First-principles data

Crystal  Symmetry  Case  Theory  Remark  Result
dried amorphous SiO2 with 1.4 × 10¹⁴ free OH/cm² and strained, exposed surface Si  -  aniline adsorbed, cell footprint 1.45 nm², gas pressure set to 10 Pa  transition-state theory on HSE06-D3(BJ)//r2SCAN+rVV10  not checked against measurements; one patch of a glass that a learned potential made; the slab has a lower form  log10 θ_eq of the intact molecule at 250 °C, neglecting reactions 0.0
an extra Cu atom in organosilicate glass (SiCOH) with one methyl group to each Si  -  charge +1, Fermi level at mid-gap, mean over cells' lowest sites  DD-PBE0 on r2SCAN geometries  not checked against measurements; the glass is a bond-switching model  solution energy relative to an isolated Cu atom -1.52 eV
a 5-layer stack of WS2 in AbA CaC BcB CbC BcB stacking  -  sites lettered from the bottom, anions in capitals  r2SCAN+rVV10  not checked against measurements  site-averaged electrostatic potential difference φ_2 − φ_1 (layers indexed bottom to top) 61.3 mV; interlayer charge transfer (electrons moving from layer 1 up to layer 2) -1.72 ×10¹² cm⁻²; site-averaged electrostatic potential difference φ_3 − φ_2 (layers indexed bottom to top) 55.2 mV; interlayer charge transfer (electrons moving from layer 2 up to layer 3) -1.69 ×10¹² cm⁻²; site-averaged electrostatic potential difference φ_4 − φ_3 (layers indexed bottom to top) -0.6 mV; interlayer charge transfer (electrons moving from layer 3 up to layer 4) 0.04 ×10¹² cm⁻²
Zr2Au  I4/mmm  r²SCAN geometry  GGA-PBEsol  the lattice has imaginary phonons at 295 K in one or more functionals  ballistic conductance per unit area across the (001) plane 0.425 ×10¹⁵ S/m²; ballistic conductance per unit area across the (100) plane 0.416 ×10¹⁵ S/m²; ballistic conductance per unit area across the (110) plane 0.395 ×10¹⁵ S/m²; ballistic conductance per unit area across the (101) plane 0.414 ×10¹⁵ S/m²; ballistic conductance per unit area across the (111) plane 0.401 ×10¹⁵ S/m²
reaction Ru(EtCp)(dmpd)* → Ru(dmpd)* + (EtCp)* on Ru(0001)  -  dmpd: 2,4-dimethylpentadienyl  harmonic transition-state theory on rev-vdW-DF2  this method missed its lab check on barriers; an adsorbed state has a lower form, perhaps behind a barrier; a lower path, on which other bonds change too, may exist; DFT didn't follow the whole path; the saddle is mainly another motion than the bond's breaking  log10 of the forward rate constant in s⁻¹ at 200 °C 3.2; log10 of the forward rate constant in s⁻¹ at 300 °C 4.7; log10 of the forward rate constant in s⁻¹ at 400 °C 5.8
Si dangling bond (backed by one Ge, one O and one Si) with Sb in place of the Si near the interface of HfO2/SiO2 on Si0.75Ge0.25(001) strained to Si  -  0.6 Å into the Si0.75Ge0.25 from interface 1, its upper (001) face against SiO2  TASK  one site in one model; one charge is only metastable; the same calculation in HSE06 missed its lab check  0/-1 CTL relative to the Si0.75Ge0.25 VBM 0.89 eV; 0/-2 CTL relative to the Si0.75Ge0.25 VBM 1.00 eV; -1/-2 CTL relative to the Si0.75Ge0.25 VBM 1.11 eV
2×1-reconstructed clean Si(001)  -  reaction GeH4(g) → GeH3* + H* (dissociative adsorption) at the two atoms of one dimer (bare Ge and bare Ge), surface supercell of 2.36 nm²  transition-state theory on rev-vdW-DF2//r2SCAN+rVV10  r2SCAN+rVV10 missed its lab check on barriers  decadic logarithm of the rate per available site in 1/s, from the gas phase over the barrier, at 1 Torr and 400 °C 0.7; decadic logarithm of the rate per available site in 1/s, from the gas phase over the barrier, at 1 Torr and 600 °C 1.3; decadic logarithm of the rate per available site in 1/s, from the gas phase over the barrier, at 1 Torr and 800 °C 1.7; decadic logarithm of the rate per available site in 1/s, from the gas phase over the barrier, at 1 Torr and 1000 °C 2.1; log10 of the rate constant in s⁻¹ from the adsorbed state at 400 °C 7.7; log10 of the rate constant in s⁻¹ from the adsorbed state at 600 °C 8.8
solid Zn2(C8H18NO)2(Et)2 (C8H18NO has SMILES CC(CN(C)C)C(C)(C)[O-])  -  molecular solid, P21/c, 2 f.u. per primitive cell  rev-vdW-DF2  this method missed its lab check on differences between like compounds; melting and decomposition are ignored; this method overstates metal-organics' vapor pressures, on average over tenfold; this functional's sublimation energies depend on the pseudopotentials  vapour pressure at 25 °C expressed as log₁₀(p/Pa) -5.7; vapour pressure at 125 °C expressed as log₁₀(p/Pa) 0.3; vapour pressure at 175 °C expressed as log₁₀(p/Pa) 2.2; vapour pressure at 225 °C expressed as log₁₀(p/Pa) 3.8; subl. temp. (VP = 1 mmHg) 445 K
Zn-Si co-doped wurtzite Al0.67Sc0.33N with 2.08% Zn and 2.08% Si on the cation sites  -  fully relaxed Al30Sc16SiZnN48 supercell, one special quasi-random structure  HSE  this method missed its lab check  calculated bandgap (counting any defect levels) 4.46 eV
gas-phase ion-pair formation e⁻ + GaCl2(NMe3) → GaCl(NMe3)⁺ + Cl⁻ + e⁻  -  -  B2GP-PLYP-D3(BJ)//ωB97X-D3(BJ)  not checked against measurements  thermodynamic threshold (T = 0 K) 6.75 eV
layered hexagonal ZnO alloyed with Sr (25% of the cation sublattice), flat layers imposed  -  fully relaxed Zn36Sr12O48 supercell, one special quasi-random structure  DFT-LDA  not checked against measurements  relative energy with respect to the wurtzite phase 144.9 meV per formula unit
bare Cu(111) surface  -  reaction PhNMe2 → C8H10N* + H* (by C-H scission; PhNMe2 = N,N-dimethylaniline), cell footprint 0.88 nm², gas pressure set to 10 Pa  transition-state theory on r2SCAN+rVV10  this method missed its lab check on sticking probabilities  Arrhenius activation energy for reaction from the adsorbed state (250 °C) 1.02 eV; log10 of the first-order pre-exponential factor for reaction of the adsorbed species in s⁻¹ at 250 °C 12.5; log10 of the forward rate constant from the adsorbed state (s⁻¹) at 250 °C 2.6; log10 of the back-reaction rate constant in s⁻¹ at 250 °C 7.5; log10 of the reaction probability per impingement at T = 250 °C -2.7
Ir(111), with a quarter layer of O in fcc hollows (2×2)  -  C atom (bonded to H, O and 2 C) of intact adsorbed AlMe2(OiPr), coverage 0.98 per nm²  r2SCAN ΔSCF on r2SCAN+rVV10 geometries  its lab check passed, but had no case like this; at best metastable, as a reacted form is lower  carbon 1s electron binding energy below the Fermi level after calibration against a single experimental peak 285.19 eV
the gas-phase dissociative ionization e⁻ + FeF → Fe + F⁺ + 2 e⁻  -  -  PBE0-D3(BJ)//ωB97X-D3(BJ)  not checked against measurements; a ground state's spin is unsure  thermodynamic threshold (T = 0 K) 22.19 eV
Ce-substituted Pca2₁ HfO2, 6.25% of cation sites  -  Hf30Ce2O64 SQS (one configuration), (001) film strained biaxially by -1%, collective polarization reversal, anions crossing the cation planes, Pbcm-mediated  r2SCAN+rVV10  this method missed its lab check; real films switch at far lower fields  E_c,int from the path's maximum slope, forward direction 19.7 MV/cm; intrinsic coercive field for backward switching, from the steepest slope of the energy path 19.6 MV/cm
bcc Mo(110) / one sheet of graphene / fcc Cu(111) junction  -  stacking order bottom→top, 7:9:9 surface-cell matching, strains up to 2.4%, each layer's close-packed direction rotated by 6°, then 0°, relative to the one beneath, sheet aligned by its zigzag rows  LAK + Landauer transport  the same calculation in r2SCAN missed its lab check on sharp joins of pure metals; an idealized interface  RA 4.11 fΩ m²; 1 − T̄ for electrons incident from the lower Mo (T̄ = mean transmission probability) 82.4 %; ⟨R⟩ for electrons impinging from the top Cu lead 82.2 %; areal Landauer conductance 0.2003 ×10¹⁵ S/m²
the gas-phase ion-pair formation e⁻ + Cu(OH)2 → Cu(OH)⁺ + OH⁻ + e⁻  -  -  PBE0-D3(BJ)//ωB97X-D3(BJ)  not checked against measurements  thermodynamic threshold (T = 0 K) 10.62 eV
free-standing (010) slab of monoclinic (P21/c) Hf0.5Zr0.5O2 with 6 cation layers  -  Hf/Zr alternating plane by plane, after adsorption of 2 NH3 per side per 27 Å² cell  r2SCAN+rVV10  not checked against measurements; sensitive to the arrangement of H  effective CN in cation plane 1, counted from the surface of higher vacuum energy 6.5; effective CN in cation plane 2, counted from the surface of higher vacuum energy 6.7; effective CN in cation plane 3, counted from the surface of higher vacuum energy 6.8; effective CN in cation plane 4, counted from the surface of higher vacuum energy 6.7; effective CN in cation plane 5, counted from the surface of higher vacuum energy 6.7; effective CN in cation plane 6, counted from the surface of higher vacuum energy 6.5
the gas-phase ion-pair formation e⁻ + Rh(iPr-amd)(CO) → Rh(CO)⁻ + iPr-amd⁺ (rearranged) + e⁻  -  iPr-amd: N,N'-diisopropylacetamidinato  r2SCAN-D4//ωB97X-D3(BJ)  not checked against measurements  thermodynamic threshold (T = 0 K) 7.65 eV
amorphous InGaZnO4 of low density (5.53 g/cm³)  -  O atom (bonded to 2 In, 1 Ga and 1 Zn; 3.40 Å from the defect) at interstitial H (charge +1; as a hydroxyl; nearest metals Ga at 2.3 Å, In at 2.8 Å, In at 2.9 Å, In at 3.2 Å and In at 3.3 Å)  r²SCAN  not checked against measurements; a learned potential made the glass; without the cell's charged background, about 0.2 eV higher per unit of positive charge; with the core hole its sign may differ  O 1s binding energy shift without final-state effects, relative to the O average in the defect-free film 0.05 eV; ΔE_B(O 1s, initial state) with respect to the same site in the defect-free cell 0.06 eV
gaseous CrCl  -  name: chromium monochloride  ωB97X-D3(BJ)  -  q_Hirshfeld(Cr) 0.39 e; q_Hirshfeld(Cl) -0.39 e; unpaired spin population on chromium from Hirshfeld analysis 4.92; unpaired spin population on chlorine from Hirshfeld analysis 0.08
(3-aminopropyl)triethoxysilane adsorbed on Mo(110), with half a layer of O in threefold hollows (2×1)  -  0.55 intact molecules per nm²  rev-vdW-DF2  -  shortest bond from adsorbate N to surface Mo 2.29 angstrom
non-crystalline Al2O3 with 7.2 surface OH groups per square nanometer  -  trimethylindium adsorbed, supercell area of 1.11 nm²  optB88-vdW//r2SCAN+rVV10  not checked against measurements; includes a surface proton's move; one patch of a glass that a learned potential made; the slab has a lower form  adsorption energy for molecular (undissociated) adsorption, negative if favourable -1.24 eV
Au self-diffusion in bulk fcc Au  -  -  r²SCAN  this method missed its lab check  activation enthalpy of diffusion, including any defect formation enthalpy 0.94 eV